DFT (r2SCAN) gives Sc5Mg2Pd2Pt in P4/mbm, No. 127 an absolute value of eQV_zz/h at the palladium nucleus of 134 MHz and a Pd NQR frequency ν_NQR (highest line) of 35.5 MHz.